Task: estimate the r²SCAN result for Sr₂Pd₄InGa₃ in P4̄m2.
Answer: shortest Pd–Ga bond length 2.52 Å, shortest Pd–In bond length 2.68 Å and shortest Sr–Pd bond length 3.33 Å

Task: estimate the r²SCAN result for MgPd₂CuH in P4/mmm.
Answer: shortest Cu–H bond length 1.83 Å, shortest Pd–H bond length 2.02 Å and shortest Mg–Pd bond length 2.72 Å

Q: What does r2SCAN+rVV10 give for SeI₂Cl in P1?
A: The shortest Se–Cl bond length is 2.22 Å, the shortest Se–Se distance is 2.43 Å, the shortest Se–I bond length is 2.64 Å, the shortest I–Cl bond length is 2.68 Å and the shortest I–I distance is 2.82 Å.

Task: estimate the r2SCAN+rVV10 result for HgH2SeBr2 in Cmc21.
Answer: shortest H–Se bond length 1.49 Å, shortest H–Br bond length 2.50 Å and shortest Hg–Se bond length 2.66 Å

Q: What does r²SCAN give for Ta₂V₄Ge₃N₃ in C2/c?
A: The shortest V–N bond length is 2.05 Å, the shortest Ta–N bond length is 2.14 Å and the shortest V–Ge bond length is 2.63 Å.

Task: estimate the r2SCAN+rVV10 result for Cs3Ag2Br6 in I4/mmm.
Answer: shortest Ag–Br bond length 2.68 Å and shortest Cs–Br bond length 3.57 Å

Q: What does r2SCAN+U give for TlLa₂FeO₆ in P2₁/c?
A: The shortest Fe–O bond length is 2.02 Å, the shortest Tl–O bond length is 2.26 Å and the shortest La–O bond length is 2.38 Å.

Q: What does r²SCAN give for La₃GdO₄Br₄ in P4mm?
A: The shortest Gd–O bond length is 2.31 Å, the shortest La–O bond length is 2.37 Å, the shortest Gd–Br bond length is 3.27 Å and the shortest La–Br bond length is 3.27 Å.